First-principles data

Compound; System; Theory; Remark; Reaction energy of polarization switching, E_final − E_initial, without dopant rearrangement [meV per formula unit]; Spontaneous polarization Ps (half the switched charge along c) [μC/cm²]
Y-substituted polar orthorhombic HfO2 with Y on 6.25% of cation sites and 1.56% of the O sites vacant to compensate it; ε = +1% (biaxial), (001) film, Hf30Y2O63 SQS supercell, uniform P reversal along the tetragonal-mediated path; r2SCAN; "not checked against measurements; the tetragonal structure is no minimum here, so the path may pass by others"; 16.6; 44.0